DFT results

According to HSE06 on r2SCAN+rVV10 geometries, polar orthorhombic (Pca21) HfO2 with Ba on 3.12% of the cation sites and compensating vacancies on 1.56% of the O sites ((001) film at -3% biaxial strain, one quasi-random Hf31BaO63 cell, lowest unconstrained path found for polarization reversal in 32 formula units) has a calculated band gap (at the transition state) of 5.76 eV.